When Ru4Rh3Pt2 intermetallic [C2/m, #12] is calculated with r2SCAN, the unscreened plasma energy of free electrons is 6.07 eV, the least unscreened plasma energy over polarisations is 5.95 eV, the lowest plasmon is 9.30 eV, the plasmonic quality −ε1/ε2 at 633 nm is 0.86, the sunlight absorbed by an opaque piece is 19 % and the daylight through a 10 nm film is 8 %.

When Mg4FeRh5 intermetallic [P4/mmm, #123] is calculated with r2SCAN, the unscreened plasma energy of free electrons is 5.75 eV, the least unscreened plasma energy over polarisations is 4.07 eV, the lowest plasmon is 15.36 eV, the plasmonic quality −ε1/ε2 at 633 nm is 0.25, the sunlight absorbed by an opaque piece is 36 % and the daylight through a 10 nm film is 27 %.

When ScZr2 [C2/m] is calculated with r2SCAN, the unscreened plasma energy of free electrons is 2.75 eV, the least unscreened plasma energy over polarisations is 2.31 eV, the lowest plasmon is 8.93 eV, the sunlight absorbed by an opaque piece is 40 %, the daylight through a 10 nm film is 18 % and the width of hyperbolic range is 0.00 eV.

We ran r2SCAN on BaMg2ZnIn [I4mm] and found that its unscreened plasma energy of free electrons is 4.25 eV, its least unscreened plasma energy over polarisations is 3.90 eV, its lowest plasmon is 10.11 eV, its plasmonic quality −ε1/ε2 at 633 nm is 0.44, its sunlight absorbed by an opaque piece is 38 % and its daylight through a 10 nm film is 29 %.

We ran r2SCAN on ZrCuGa2 [P4/mmm] and found that its unscreened plasma energy of free electrons is 5.11 eV, its least unscreened plasma energy over polarisations is 4.85 eV, its lowest plasmon is 14.95 eV, its sunlight absorbed by an opaque piece is 46 %, its daylight through a 10 nm film is 23 % and its width of hyperbolic range is 0.00 eV.

We ran r2SCAN on HfPt7 intermetallic [I4/mmm, #139] and found that its unscreened plasma energy of free electrons is 4.17 eV, its least unscreened plasma energy over polarisations is 2.87 eV, its plasmonic quality −ε1/ε2 at 633 nm is 0.26, its sunlight absorbed by an opaque piece is 33 %, its daylight through a 10 nm film is 17 % and its width of hyperbolic range is 0.00 eV.

When Nb2RhIr5 [Pbam] is calculated with r2SCAN, the unscreened plasma energy of free electrons is 5.08 eV, the least unscreened plasma energy over polarisations is 4.66 eV, the lowest plasmon is 13.44 eV, the sunlight absorbed by an opaque piece is 38 %, the daylight through a 10 nm film is 8 % and the width of hyperbolic range is 0.00 eV.

We ran r2SCAN on calcium palladium phosphide (Ca2Pd6P) [R-3m, #166] and found that its unscreened plasma energy of free electrons is 3.38 eV, its lowest plasmon is 10.68 eV, its plasmonic quality −ε1/ε2 at 633 nm is 0.02, its sunlight absorbed by an opaque piece is 46 %, its daylight through a 10 nm film is 34 % and its width of hyperbolic range is 0.00 eV.